{"formula": "InNiRbCl6", "sg": "P312, no. 149", "case": "neutral Rb interstitial, 27-atom cell", "xc": "r2SCAN+rVV10", "net spin magnetic moment per cell [μ_B]": 5, "maximum local spin moment [μ_B]": 1.436}
{"formula": "In2AgSbTe2", "sg": "I-4m2, no. 119", "xc": "BEEF-vdW", "incompressibility [GPa]": 33}
{"formula": "(10-10) Rh3Y2Si surface", "sg": "P63/mmc, no. 194", "case": "4.7 Å film", "xc": "DFT (PBEsol)", "density of states N(E) averaged over approximately E_F ± 0.2 eV [states/eV per atom]": 0.904}
{"formula": "LaGe", "sg": "Pnma, no. 62", "xc": "DFT (PBEsol)", "density of states N(E) averaged over approximately E_F ± 0.4 eV [states/eV per atom]": 0.801}